- InGaZnO₄ with an amorphous structure, In atom (neighbours O at 2.10, 2.14, 2.20, 2.28, 2.29 and 2.32 Å; nearest metal Zn at 3.01 Å; 3.93 Å from the defect) at an O vacancy (charge +1; the missing O was bonded to 1 In, 1 Ga and 2 Zn; nearest metals Ga at 1.9 Å, Zn at 2.3 Å, In at 2.4 Å, Zn at 2.4 Å and In at 3.6 Å): LAK on r2SCAN geometries (remark: a learned potential made the glass; it may ionize in a larger cell; this form is never the stable one in HSE06) local s spin magnetization inside the PAW sphere 0.002 electrons, n_p↑ − n_p↓ within the atomic PAW sphere 0.001 electrons, d-projected spin population within the atomic PAW sphere 0.000 electrons